Computed values

rev-vdW-DF2 predicts that CHC/Ir(111) has a minimum bond length from adsorbed-species carbon to surface iridium of 1.90 angstrom, a r(C–C) within the adsorbate of 1.35 angstrom and a carbon–hydrogen bond length in the adsorbate of 1.09 angstrom.